Br3ClCs2Pd in Amm2 by r2SCAN+rVV10 => volume 39.3 Å³ per atom
Br5CsLiY in C2/c by r2SCAN+rVV10 => volume 35.5 Å³ per atom
Ga2MgRh4Y in P4/mmm by r2SCAN => volume 15.2 Å³ per atom
Cs2PtBr4Cl2 in I4/mmm by r2SCAN+rVV10 => volume 31.7 Å³ per atom
LaMn2Al3 in P6/mmm by r2SCAN => volume 19.0 Å³ per atom
Ga6V2Zr3 in Pmmn by r2SCAN => volume 17.1 Å³ per atom
Br4FeRb in P2_1/m by r2SCAN+U+rVV10 => volume 37.0 Å³ per atom
Cd2F6Ni in P4_2/mnm by r2SCAN+U => volume 13.8 Å³ per atom